RbCdCl3 [Pnma] (carriers: electrons) was studied in PBEsol, with the gap widened to HSE06's, where its electronic permittivity with the gap widened to HSE06's equals 3.1 and its static permittivity with the gap widened to HSE06's equals 10.6.
Within PBEsol, with the gap widened to HSE06's, WMoSe$_4$ [Pm] (carriers: electrons) is found to have an electronic permittivity with the gap widened to HSE06's of 12.7 and a static permittivity with the gap widened to HSE06's of 13.1.
Within PBEsol, with the gap widened to HSE06's, wurtzite BeTe (carriers: holes) is found to have an electronic permittivity with the gap widened to HSE06's of 6.8 and a static permittivity with the gap widened to HSE06's of 7.9.